Simulation summary

Crystal  Space group  Theory  Remark  Result
Fr<sub>4</sub>ClBr<sub>3</sub>  Pm-3m, no. 221  PET-MAD-S 1.6 (machine-learned potential)  -  elastic constant C11 19.20 GPa; elastic constant C12 6.19 GPa; elastic constant C44 -4.03 GPa
HfSi2C3  P3m1  MACE-MPA-0 (machine-learned potential)  doubtful: the cell is unstable against strain in DFT  elastic constant C11 253.0 GPa; elastic constant C12 141.9 GPa; elastic constant C13 86.53 GPa; elastic constant C33 316.4 GPa; elastic constant C44 -71.07 GPa
FrBiF6  R-3  PET-MAD-S 1.6 (machine-learned potential)  -  elastic constant C11 37.11 GPa; elastic constant C12 17.36 GPa; elastic constant C13 9.02 GPa; elastic constant C33 48.25 GPa; elastic constant C44 -13.04 GPa
CuMnSb  P4/nmm, no. 129  MACE-MPA-0 (machine-learned potential)  doubtful: the cell is unstable against strain in DFT  elastic constant C11 17.66 GPa; elastic constant C12 69.36 GPa; elastic constant C13 57.87 GPa; elastic constant C33 138.6 GPa; elastic constant C44 35.73 GPa
ZrTiW2Si2  P4mm  HSE  doubtful: the cell is unstable against strain in DFT  elastic constant C11 181.5 GPa; elastic constant C12 273.1 GPa; elastic constant C13 115.7 GPa; elastic constant C33 384.8 GPa; elastic constant C44 62.05 GPa
PdAu<sub>2</sub>Zn<sub>2</sub>  R-3m, no. 166  SevenNet-0 (machine-learned potential)  -  elastic constant C11 150.9 GPa; elastic constant C12 121.4 GPa; elastic constant C13 98.61 GPa; elastic constant C33 117.2 GPa; elastic constant C44 7.35 GPa
ZrNbAs  P4/nmm, no. 129  GGA-PBEsol  doubtful: the cell is unstable against strain in DFT  elastic constant C11 177.8 GPa; elastic constant C12 218.4 GPa; elastic constant C13 96.71 GPa; elastic constant C33 317.2 GPa; elastic constant C44 71.90 GPa
InAgSSe  R-3m, no. 166  MACE-MPA-0 (machine-learned potential)  -  elastic constant C11 11.32 GPa; elastic constant C12 78.43 GPa; elastic constant C13 6.04 GPa; elastic constant C33 10.59 GPa; elastic constant C44 5.76 GPa
Al<sub>3</sub>Au<sub>4</sub>Sn  Im-3m, no. 229  PET-OMat-S (machine-learned potential)  doubtful: the cell is unstable against strain in DFT  elastic constant C11 79.94 GPa; elastic constant C12 84.28 GPa; elastic constant C44 -15.78 GPa
Ga<sub>5</sub>PN<sub>3</sub>Sb  R3m, no. 160  PET-OMAD-S (machine-learned potential)  -  elastic constant C11 159.3 GPa; elastic constant C12 78.38 GPa; elastic constant C13 40.52 GPa; elastic constant C33 137.4 GPa; elastic constant C44 -11.21 GPa
LiLaS2  P-3m1  SevenNet-0 (machine-learned potential)  -  elastic constant C11 68.18 GPa; elastic constant C12 29.58 GPa; elastic constant C13 9.29 GPa; elastic constant C33 73.89 GPa; elastic constant C44 -2.00 GPa
Ba<sub>2</sub>NiCu  R3m, no. 160  SevenNet-0 (machine-learned potential)  -  elastic constant C11 35.57 GPa; elastic constant C12 22.92 GPa; elastic constant C13 -0.44 GPa; elastic constant C33 -1.73 GPa; elastic constant C44 -0.53 GPa